{"formula": "tetragonal InAl2P2Sb", "sg": "I-4m2", "xc": "LAK", "remark": "doubtful: it includes the strain energy of another functional's geometry", "formation energy [eV/atom]": -0.42}
{"formula": "triclinic PtPd3Te5Se3", "sg": "P1", "xc": "LDA", "remark": "doubtful: it includes the strain energy of another functional's geometry", "formation energy [eV/atom]": -0.37}
{"formula": "MnFeNiGa", "sg": "F-43m", "case": "(110) surface, 4.0 Å film", "xc": "HSE06", "work function [eV]": 4.06}
{"formula": "cubic TaTi3Mn8Al4", "sg": "Pm-3m", "xc": "PBEsol", "calculated band gap [eV]": 0.00}
{"formula": "tetragonal IrCu2Al9", "sg": "P4/mmm", "xc": "HSE06", "density of states within about 0.4 eV of the Fermi level [states/eV per atom]": 0.267}
{"formula": "(100) tetragonal Ir2CoZn surface", "sg": "I-4m2", "case": "9.2 Å film", "xc": "PBEsol", "remark": "doubtful", "work function [eV]": 5.18}
{"formula": "LiRhSe2", "sg": "P-3m1", "case": "(10-10) surface, 16.3 Å film", "xc": "r²SCAN", "ionization potential [eV]": 5.35}
{"formula": "Pt3Sb2", "sg": "Ibam", "case": "(110) surface, 22.3 Å film", "xc": "r²SCAN", "mean distance to the nearest neighbour [Å]": 2.602, "distance between the film's outermost nuclei [Å]": 21.45, "shortest distance between two atoms [Å]": 2.553}
{"formula": "monoclinic PbMnBr4", "sg": "P2/m", "case": "2D form, 2 layers", "xc": "rVV10", "cleavage energy [J/m2]": 0.26}
{"formula": "Tl2PtCl4Br2", "sg": "I4/mmm", "case": "(101) surface, 22.8 Å film", "xc": "r²SCAN", "surface energy [J/m2]": 0.08}
{"formula": "orthorhombic CoPt5", "sg": "Cmmm", "xc": "HSE03", "density of states within about 0.2 eV of the Fermi level [states/eV per atom]": 0.573, "spin polarisation near the Fermi level [%]": 4.62, "largest spin moment on one atom [μB]": 2.524}
{"formula": "(110) cubic PtZnIn surface", "sg": "F-43m", "case": "10.9 Å film", "xc": "r²SCAN", "surface energy [J/m2]": 1.00}
{"formula": "V8Sn", "sg": "I4/mmm", "xc": "PBEsol", "density of states within about 0.2 eV of the Fermi level [states/eV per atom]": 1.194, "shear modulus (Hill average) [GPa]": 66.64, "Young's modulus (Hill average) [GPa]": 177.9, "elastic constant C11 [GPa]": 245.6, "elastic constant C12 [GPa]": 156.3, "elastic constant C13 [GPa]": 129.2}
{"formula": "monoclinic MgMn2Cl6", "sg": "C2/m", "case": "2D form, 1 layer", "xc": "r²SCAN", "remark": "not the ground state; doubtful: it includes the strain energy of another functional's geometry", "formation energy [eV/atom]": -1.80}
{"formula": "Hg5S3Se2", "sg": "C2", "case": "(100) surface, 14.2 Å film", "xc": "WC", "remark": "doubtful: it includes the strain energy of another functional's geometry", "surface energy [J/m2]": 0.40}
{"formula": "monoclinic Sn2GeSSe5", "sg": "Cm", "xc": "r2SCAN+D3(BJ)", "density [g/cm³]": 5.499, "mean distance to the nearest neighbour [Å]": 2.551, "lattice constant a [Å]": 6.439, "lattice constant b [Å]": 11.18, "lattice constant c [Å]": 6.184, "β of the conventional cell [°]": 90.67}
{"formula": "γ-Ti3O5", "case": "Be_O center (site 1 of 3), 1 in 20", "xc": "SevenNet-0 (machine-learned potential)", "substitution energy [eV]": 5.71}
{"formula": "AlB2-type ZrB2", "sg": "P6/mmm", "case": "Co_Zr center, 1 in 8", "xc": "mBEEF", "density of states within about 0.4 eV of the Fermi level [states/eV per atom]": 0.171, "spin polarisation near the Fermi level [%]": -14.77, "net spin moment of the cell [μB]": 2.585, "largest spin moment on one atom [μB]": 2.048}
{"formula": "ferroelectric LiNbO3", "case": "Sb_Li center, 1 in 8", "xc": "PBEsol", "remark": "doubtful: the moment doesn't fit the electron count, so bands are partly filled on this k-mesh", "calculated widest gap near the Fermi level [eV]": 1.760, "calculated gap between filled and empty levels [eV]": 0.000, "measured": "undoped LiNbO3 (trigonal, R3c): band gap 4.0 eV"}
{"formula": "Sb6Se4Te5", "sg": "P-1", "case": "neutral Se vacancy (6-fold site), 30-atom cell", "xc": "HSE06+D3(BJ)", "calculated widest gap near the Fermi level [eV]": 0.492, "calculated gap between filled and empty levels [eV]": 0.492}
{"formula": "HgAl2SnO6", "sg": "R-3", "xc": "PBEsol", "mean electronic relative permittivity": 4.133, "long-wavelength refractive index (mean over directions)": 2.033}
{"formula": "monoclinic CsAuCdSe2", "sg": "C2/m", "case": "V_Au⁰ center, 30-atom cell, from the pure elements", "xc": "PBEsol", "formation energy [eV]": 1.17}
{"formula": "(010) rhombohedral CsPbAs surface", "sg": "R3m", "case": "15.3 Å film", "xc": "r2SCAN+rVV10", "calculated smallest direct gap [eV]": 0.771}
{"formula": "ZnAlPS", "sg": "R3m", "case": "(11-20) surface, 13.4 Å film", "xc": "r2SCAN+D3(BJ)-ATM", "ionization potential [eV]": 6.07}